DFT results

Task: estimate the r2SCAN+rVV10 result for the reaction Ru(tmm)(CO)3 → Ru(tmm)(CO)2* + CO* (Ru(tmm)(CO)3 = tricarbonyl(trimethylenemethane)ruthenium) at a full inhibitor layer of butanal (bound by butanal → C4H7O* + ½ H2; 4.0 per nm²) on clean W(110) (1.48 nm² cell) (remark: the inhibitors move aside, over an unknown barrier).
Answer: Bader partial charge on the reacting W atom in the transition-state structure 0.53 e, Bader partial charge on the reacting Ru atom in the transition-state structure 0.86 e and Bader partial charge on the reacting C atom in the transition-state structure 0.18 e